Task: estimate the AM05 result for Sr4SiGeO8 (Pc, #7) (remark: doubtful: it includes the strain energy of another functional's geometry).
Answer: alloy formation enthalpy from the P21/c parent compounds Sr2SiO4 and Sr2GeO4 5.441 meV per atom